When La3Zn2Si in No. 65 is calculated with PET-OMat-S (machine-learned potential), the lowest optical phonon at the zone centre (negative if imaginary) is 28.55 cm⁻¹.
We ran DFT-HSE06 on K2NaAgF6 in Fm-3m (remark: doubtful: a missing or small moment may come from starting with too little spin, or none) and found that its lowest optical phonon at the zone centre (negative if imaginary) is -2140 cm⁻¹.
When Cu2SnBr6 in No. 148 (at 2 GPa) is calculated with PET-MAD-S 1.6+D3(BJ) (machine-learned potential), the lowest optical phonon at the zone centre (negative if imaginary) is 36.79 cm⁻¹.
When ordered In0.75Al0.25P in No. 156 is calculated with DFT-r2SCAN, the lowest optical phonon at the zone centre (negative if imaginary) is 47.58 cm⁻¹, the mean lattice thermal conductivity at 300 K is 36.99 W/(m K), the lattice thermal conductivity across the c axis at 300 K is 41.15 W/(m K), the lattice thermal conductivity along the c axis at 300 K is 28.67 W/(m K) and the mean lattice thermal conductivity at 300 K with a single isotope of each element is 37.15 W/(m K).